crystal, space group, system, functional, remark, result
reaction Ti(Cp)* → Ti(cyclo[CCHCHCHCH])* + H* on Si-terminated TiSi(210) (axes b < c < a), -, -, rev-vdW-DF2, "this method missed its lab check; the barrier may be too low, as DFT didn't follow the whole path", activation energy (E_a) relative to the adsorbed reactant state 1.00 eV
InGaZnO₄ with an amorphous structure, -, "O atom (bonded to 4 Zn; 3.79 Å from the defect) at an O vacancy holding one H (charge +1; as H on metal; the missing O was bonded to 2 In and 2 Zn; nearest metals In at 2.0 Å, Zn at 2.2 Å, Zn at 2.2 Å, In at 2.6 Å and Zn at 3.2 Å)", LAK on r2SCAN geometries, such values missed their lab check; a learned potential made the glass, ¹⁷O quadrupole coupling constant (C_Q) 3.02 MHz
a single Co adatom on Mo(100), -, -, transition-state theory on RPBE with PBEsol's prefactor, the same calculation in r2SCAN+rVV10 missed its lab check on barriers; the program warned about an electronic state; functionals disagree on its spin, hop frequency per pathway in the easiest direction at 25 °C 0.00021 s⁻¹; hop frequency per pathway in the easiest direction at 100 °C 0.38 s⁻¹; hop frequency per pathway in the easiest direction at 250 °C 2000 s⁻¹; hop frequency per pathway in the easiest direction at 400 °C 230000 s⁻¹
gaseous Mo(NtBu)2(NMe2)⁺, -, "singlet, cation of: bis(tert-butylimido)(dimethylamido)molybdenum", ωB97X-D3(BJ), -, zero point energy (ZPE) 9.228 eV
hydroxylated α-cristobalite SiO₂(101) with 4.9 single silanols per nm², -, "reaction O-VOCl2* + H2O → O-VOCl(OH)* + HCl (co-reactant's ligand exchange; following O-H* + VOCl3 → O-VOCl2* + HCl; the grafted V is bonded to one O of the surface), 1.63 nm² cell", r2SCAN+rVV10, -, lower bound on the imaginary mode frequency at the first-order saddle point 458 cm-1
gas-phase reaction SiH2(NHtBu)2 + H2O → SiH2(NHtBu)(OH) + tBuNH2, -, -, ωB97M-V//PBE0-D3(BJ), not checked against measurements, ΔrH(298 K) -39.9 kJ/mol; reaction Gibbs free energy at 298 K and 1 bar -50 kJ/mol; reaction Gibbs free energy at 500 K and 1 bar -58 kJ/mol; reaction Gibbs free energy at 700 K and 1 bar -67 kJ/mol
reaction of adsorbed cyclo[CCHCHCHCHCH] with adsorbed O to adsorbed cyclo[CCCHCHCHCH] and OH on Rh(211), -, -, r2SCAN+rVV10//rev-vdW-DF2, not checked against measurements; the slab's lower magnetic state isn't used, reaction energy for separately adsorbed reactants and products 0.08 eV
"model of the native oxide film on cobalt, wurtzite CoO(0001) with bridging OH at a surface density of 5.7 nm⁻²", -, "reaction HfCl4 → HfCl4* (between the inhibitors) at a full inhibitor layer of aniline (bound by aniline + OH* → C6H6N* + H2O; 3.6 per nm²), 1.40 nm² cell", optB88-vdW//r2SCAN+rVV10, not checked against measurements; this method nearly closes the oxide's gap, "reaction energy before product desorption, relative to the separated reactants -2.28 eV"
As₂Se₃, C2/m, Crᵢ defect, r2SCAN+rVV10, this charge state isn't settled, "nearest-neighbour Cr–Se distance, charge state 0 2.44 Å"
SnO2 (P42/mnm) with Hf on 4.17% of the Sn sites (1.1×10²¹ cm⁻³), -, "periodic array of neutral dopants, at the undoped r2SCAN lattice, no spin-orbit coupling", TASK on r2SCAN geometries, the same calculation in HSE06 missed its lab check, calculated shift in bandgap energy from the undoped to the doped crystal (host-like band edges) 0.161 eV
Zr5Sn3P, P63/mcm, r2SCAN structure, LAK + Boltzmann transport with a constant mean free path, the same calculation in r2SCAN missed its lab check, apparent carrier conc. n_Hall at 295 K (from magnitude of avg. R_H) 1.06 ×10²² cm⁻³; carrier Hall mobility normalised to a mean free path of 1 nm at 295 K 2.37 cm²/Vs
gas-phase dissociative ionization e⁻ + Mo(C2Me2)(CO)4 → Mo(C2Me2)(CO)3 + CO⁺ + 2 e⁻, -, C2Me2: 2-butyne, r2SCAN-D4//ωB97X-D3(BJ), not checked against measurements, reaction threshold energy from thermochemistry at 0 K 15.61 eV
4H-SiC(0001) surface functionalized with one OH at each top-layer Si site, -, "N atom (in C6H18HfN3; bonded to 2 C and Hf; accepting an H bond from O; one of 3 alike) of the adsorbed product of the step O-H* + Hf(NMe2)4 → O-Hf(NMe2)3* + HNMe2, coverage 1.02 per nm²", r2SCAN ΔSCF on r2SCAN+rVV10 geometries, not checked against measurements; an idealized termination; the product may have lower forms, N 1s binding energy shift relative to N bonded to 2 C and one Hf in gas-phase TDMAH -0.68 eV; initial-state contribution to the N 1s core-level shift relative to N bonded to 2 C and Hf in gas-phase Hf(NMe2)4 0.37 eV; electronic relaxation contribution to the nitrogen 1s core-electron binding energy shift relative to N bound to 2 C and Hf in gas-phase Hf[N(CH3)2]4 -1.05 eV
"hydroxylated monoclinic HfO2(001), with 7.6 bridging OH per nm²", -, "reaction O-H* + TaCl5 → O-TaCl4* + HCl (first ligand exchange), 1.06 nm² cell", ωB97M-V//r2SCAN+rVV10, not checked against measurements, "adsorption energy before reaction (negative if bound) -2.56 eV; reaction energy ΔE, separated reactants → separated products, at the most favorable site found -2.21 eV"
LaPdCd, P-62m, r2SCAN structure, r2SCAN + SOC + Boltzmann transport with a constant mean free path, the same calculation in r2SCAN missed its lab check, "ordinary low-field Hall coefficient R_H for B ∥ a at 295 K (negative for electrons) -1.26 ×10⁻¹⁰ m³/C; R_H (ordinary, B → 0, B ∥ c, T = 295 K, negative if electron-like) -0.002 ×10⁻¹⁰ m³/C; direction-averaged ordinary low-field Hall coefficient R_H at 295 K (negative for electrons) -0.839 ×10⁻¹⁰ m³/C"
the CsCl-type RuAl(110) / 4 atomic planes of bcc W(110) / CsCl-type RuAl(110) junction, -, "listed from the bottom up, matched at 2:4:2 surface cells, strained by up to 3.9%, close-packed rows parallel", r2SCAN + Landauer transport, this method missed its lab check on sharp joins of pure metals; an idealized interface; it has moments that may be an artifact, area-specific resistance 6.19 fΩ m²; electron reflection coefficient R (mean) 89.1 %; Landauer G/A 0.1441 ×10¹⁵ S/m²
interstitial hydrogen in an m-HfO₂(001) stack contacted on both sides by TiN(111) electrodes, -, "0.9 Å from the electrode's outer plane at interface 1, 6.3×10¹³ per cm²", r²SCAN, one site in one model; not checked against measurements, formation energy with the electron reservoir at the electrode Fermi level and H₂ molecules as the atomic reservoir -0.67 eV
the aqueous cleavage of the Y-O bond of Y(OH)2(H2O)-OSi(OH)3 (a cluster model of a silicate of Y) by HF, -, "3 further explicit waters, etchant at 1 mol/L, a path on which the metal first binds the new group", r2SCAN-D4/SMD//B3LYP-D4, "this method missed its lab check; includes the metal's uptake of water; the metal may hold too few waters; forms with a further bridge, which can be much lower, were left out", "G_rel of the product complex (25 °C, reference: infinitely separated reactants) -84.0 kJ/mol"
amorphous indium gallium zinc oxide with an atomic ratio of In:Ga:Zn = 2:2:1, -, "Ga atom (bonded to 4 O at 1.82 to 1.89 Å) (the higher in coupling of 2 such), defect-free, quenched sample 4", HSE06 on r2SCAN geometries, such values missed their lab check; a learned potential made the glass, ⁷¹Ga quadrupolar coupling constant C_Q 25.5 MHz
cyclo[CH₂CH₂CH₂CH₂CH₂CH₂](ads) → cyclo[CH₂CH₂CH₂CH₂CH₂CH](ads) + H(ads) over Al-terminated Al₃Ti (110), -, -, optB88-vdW//rev-vdW-DF2, the same calculation in rev-vdW-DF2 missed its lab check, "activation energy (E_a) relative to the adsorbed reactant state 1.69 eV; apparent activation barrier, referenced to the gas-phase reactant 1.19 eV"
amorphous In-Ga-Zn oxide (In:Ga:Zn = 2:1:1), -, "O atom (bonded to 2 In, 1 Ga and 1 Zn; 2.56 Å from the defect) at an O vacancy holding one H (charge +1; as H on metal; the missing O was bonded to 2 In and 2 Zn; nearest metals Zn at 1.8 Å, Zn at 2.0 Å, In at 2.3 Å, In at 2.6 Å and Ga at 3.4 Å)", r²SCAN, "not checked against measurements; a learned potential made the glass; without the cell's charged background, about 0.2 eV higher per unit of positive charge; with the core hole its sign may differ", "initial-state O 1s core-level binding energy shift relative to the O average in the defect-free film 0.62 eV; O 1s BE shift (initial state only, same atom, defective minus pristine) 0.36 eV"
TaSi₂(10-12) slab with one N atom substituted at the Ta site 1.2 Å below its Si-terminated surface, -, N relaxes off the site, r2SCAN+rVV10 on rescaled rev-vdW-DF2 geometries, the same calculation in rev-vdW-DF2 missed its lab check on pure metals, "energy change on replacing one tantalum atom with nitrogen drawn from gaseous NH₃ less 3/2 H₂, the removed atom going to solid tantalum 3.57 eV; impurity segregation energy, E(this site) − E(same site type 4.2 Å deep) -1.71 eV"
adsorbed NH₃ on the (111) surface of copper, -, 0.9 nm² cell, rev-vdW-DF2, -, "adsorption energy per adsorbate averaged over the adlayer, 1.1 per square nanometre, negative if bound -0.67 eV; adsorption energy per adsorbate averaged over the adlayer, 2.2 per square nanometre, negative if bound -0.59 eV; adsorption energy per adsorbate averaged over the adlayer, 3.3 per square nanometre, negative if bound -0.52 eV; adsorption energy per adsorbate averaged over the adlayer, 4.4 per square nanometre, negative if bound -0.47 eV; adsorption energy per adsorbate averaged over the adlayer, 6.7 per square nanometre, negative if bound -0.30 eV"
dissociative electron attachment to gas-phase ZnF(NH₂) yielding Zn(NH₂)⁻ + F, -, -, r2SCAN-D4//ωB97X-D3(BJ), not checked against measurements, reaction threshold energy from thermochemistry at 0 K 4.22 eV